Simulation summary

Bi6Te3S5 (Cm, no. 8) | N12 | average DOS within approximately ±0.4 eV of the Fermi level: 0.273 states/eV per atom
Ti2GaC MAX phase (P63/mmc, no. 194), lithium at the gallium position, 1/8 substitution | HSE06 | average DOS within approximately ±0.4 eV of the Fermi level: 0.341 states/eV per atom
Mg10LaPd2 (P-1, no. 2), neutral palladium vacancy, 26 atoms per supercell | AM05 | average DOS within approximately ±0.4 eV of the Fermi level: 0.549 states/eV per atom
RuNbO4 (P-421m, no. 113), selenium at the oxygen position (next to 1 Nb and 2 Ru), 1/16 substitution | PBEsol | average DOS within approximately ±0.4 eV of the Fermi level: 0.352 states/eV per atom
Mg3Lu4Co2 (P2/m, no. 10) | HSE06 | average DOS within approximately ±0.4 eV of the Fermi level: 0.541 states/eV per atom
Zr4IrPt7Ag4 (C2, no. 5), distant dopant pair | optB88-vdW | average DOS within approximately ±0.4 eV of the Fermi level: 0.382 states/eV per atom
IrNi3Si2 (Pmc21, no. 26), neutral silicon vacancy (next to 4 Ir and 5 Ni), 24 atoms per supercell | r2SCAN+SOC | average DOS within approximately ±0.4 eV of the Fermi level: 0.605 states/eV per atom
BaPt2P2 (I4/mmm), neutral P-on-Pt antisite, 25-atom cell | LDA | average DOS within approximately ±0.4 eV of the Fermi level: 0.374 states/eV per atom
CaPt3PdB (P6/mmm), Au substituting for Pd, 1 in 6 | TM | average DOS within approximately ±0.4 eV of the Fermi level: 0.427 states/eV per atom
HfRuRhIn (F-43m, no. 216), neutral hafnium vacancy, 32 atoms per supercell | LDA | average DOS within approximately ±0.4 eV of the Fermi level: 0.449 states/eV per atom
Zr3CP (Cmcm, no. 63) | HSE06 | average DOS within approximately ±0.4 eV of the Fermi level: 0.339 states/eV per atom
ScIBr (P21/m, no. 11) | rVV10 | average DOS within approximately ±0.4 eV of the Fermi level: 0.785 states/eV per atom
La3Pd6Zn2Al (P-3m1) | WC | average DOS within approximately ±0.4 eV of the Fermi level: 0.520 states/eV per atom
La4CuZn (P4/mmm, no. 123), neutral lanthanum on the zinc site, 24 atoms per supercell | PBEsol | average DOS within approximately ±0.4 eV of the Fermi level: 1.186 states/eV per atom
LaRu4B4 (P42/n) | r2SCAN+SOC | average DOS within approximately ±0.4 eV of the Fermi level: 0.504 states/eV per atom
Zr2WGe2 (P4/mbm, no. 127), niobium at the zirconium position, 1/12 substitution | HSE06 | average DOS within approximately ±0.4 eV of the Fermi level: 0.284 states/eV per atom
Ta7W5 (Cmmm, no. 65), neutral tantalum on the tungsten site (next to 8 Ta), 24 atoms per supercell | PBEsol | average DOS within approximately ±0.4 eV of the Fermi level: 0.852 states/eV per atom
K3ZnF6 (I4/m, no. 87), cesium at the potassium position (8-fold site), 1/9 substitution | r2SCAN+D3(BJ)-ATM+SOC | average DOS within approximately ±0.4 eV of the Fermi level: 0.569 states/eV per atom
Ta2W2S7Te (P3m1, no. 156) | SOGGA11 | average DOS within approximately ±0.4 eV of the Fermi level: 0.350 states/eV per atom
Ta2PtAl3 (R-3m), neutral Ta vacancy, 24-atom cell | r2SCAN | average DOS within approximately ±0.4 eV of the Fermi level: 0.451 states/eV per atom
Sr2CuO3 (Immm, no. 71), carbon at the oxygen position (next to 1 Cu), 1/15 substitution | PBEsol | average DOS within approximately ±0.4 eV of the Fermi level: 0.265 states/eV per atom
La6Sn2NO (Fm-3m, no. 225), phosphorus at the nitrogen position, 1/4 substitution | HSE06 | average DOS within approximately ±0.4 eV of the Fermi level: 0.618 states/eV per atom
CuMnSnSe4 (Imma) | LDA | average DOS within approximately ±0.4 eV of the Fermi level: 0.392 states/eV per atom | spin polarization around the Fermi energy: 21.12 % | largest local magnetic moment (spin contribution): 3.584 μ_B
VMo2CrN4 (P-6m2, no. 187), tungsten at the molybdenum position, 1/8 substitution | MGGAC | average DOS within approximately ±0.4 eV of the Fermi level: 0.491 states/eV per atom
RhCo8S8 (I4/mmm, no. 139) | r2SCAN | average DOS within approximately ±0.4 eV of the Fermi level: 0.433 states/eV per atom
PdAu5In2 (Pbam, no. 55), tin at the indium position, 1/8 substitution | optB88-vdW | average DOS within approximately ±0.4 eV of the Fermi level: 0.356 states/eV per atom
La3YSb4 (Cmmm, no. 65), neutral yttrium vacancy, 32 atoms per supercell | WC | average DOS within approximately ±0.4 eV of the Fermi level: 0.459 states/eV per atom
LaIrAl3 (I4mm) | vdW-DF-C09 | average DOS within approximately ±0.4 eV of the Fermi level: 0.606 states/eV per atom
YRuIn5 (P4/mmm), neutral Y interstitial, 28-atom cell | vdW-DF3-opt1 | average DOS within approximately ±0.4 eV of the Fermi level: 0.429 states/eV per atom
hcp Ag (P63/mmc), Li substituting for Ag, 2.78% Li | PBEsol | average DOS within approximately ±0.4 eV of the Fermi level: 0.290 states/eV per atom
Ir3NiSi2 (P-4m2, no. 115), arsenic at the silicon position, 1/8 substitution | LDA | average DOS within approximately ±0.4 eV of the Fermi level: 0.608 states/eV per atom
La2Ni2Ga (P4/mbm, no. 127), iron at the nickel position, 1/12 substitution | PBEsol | average DOS within approximately ±0.4 eV of the Fermi level: 0.731 states/eV per atom